formula, symmetry, theory, remark, enthalpy of formation [eV per atom]
K2PbF2Cl2, I4/mmm, AM05, doubtful: it includes the strain energy of another functional's geometry, -2.05
LuNi4Ge, F-43m, optB88-vdW, -, -0.36
Y2AgAu3In2, P-4m2, TM, -, -0.62
HfCu3Se4, P-43m, PET-MAD-S 1.6 (machine-learned potential), -, -0.62
Lu2InGe, Amm2, GGA-PBEsol, -, -0.61
BaLaCuS2Se, Cmcm, r²SCAN, -, -1.95
BaCaSi, Pnma, r²SCAN, -, -0.53
HgIn4Sb4S, R3m, GGA-PBEsol, -, -0.09